[r2SCAN] Rh₆LaSb₄ (P-6m2), (11-21) surface plane: surface energy γ = 1.26 J/m2